Within HSE06, Na2V2Br5Cl (Amm2, #38) (remark: not the ground state; doubtful: two programs disagree under PBEsol) is found to have a maximum local spin moment of 2.640 μ_B.